Calculated properties

Within r2SCAN meta-GGA, Ta4WHf2C7 (Cm, no. 8) is found to have an energy of formation of -0.76 eV per atom.